Calculated properties

With HSE06, we obtain for UMn$_2$Sn$_2$ in I4/mmm, tetragonal (remark: not the ground state; doubtful: it includes the strain energy of another functional's geometry) a ΔE$_f$ of -0.06 eV/atom.